Simulation summary

When AgBa2O8P2 in C2/m (calculated at 300 K) is calculated with r2SCAN meta-GGA, the phonon thermal conductivity along the a axis is 3.2 W m⁻¹ K⁻¹, the lattice thermal conductivity along [010] is 3.2 W m⁻¹ K⁻¹ and the lattice thermal conductivity along the c axis is 2.5 W m⁻¹ K⁻¹.

When Ca2HfZrO6 in P21/c (at 600 K) is calculated with r2SCAN meta-GGA, the lattice thermal conductivity is 2.5 W m⁻¹ K⁻¹, the lattice thermal conductivity κ_l in the absence of isotopic disorder is 2.5 W m⁻¹ K⁻¹, the κ_lat (grain size 100 nm) is 2.2 W m⁻¹ K⁻¹, the lattice thermal diffusivity is 0.82 mm²/s, the constant-volume heat capacity is 3.04 MJ/(m³ K) and the heat-capacity-weighted anharmonic phonon linewidth as a percentage of frequency is 6.1.